Simulation summary

Within SG4, Cs2K2OAt2 in I4/mmm (remark: without LO-TO splitting) is found to have a highest phonon wavenumber at q = 0 (without LO–TO splitting) of 261 cm-1. GdIr2Ga2 in I4/mmm (-1% uniaxial strain along [001]) was studied in r2SCAN (remark: without LO-TO splitting), where its highest phonon wavenumber at q = 0 (without LO–TO splitting) equals 266 cm-1. Within HLE16, rhombohedral MgLu2GeO6 in R-3, no. 148 is found to have an electron effective mass m* of 0.58 m_0. Within PBEsol, trigonal SrMg2N2 in P-3m1, no. 164 is found to have a bulk modulus B0 of 100 GPa.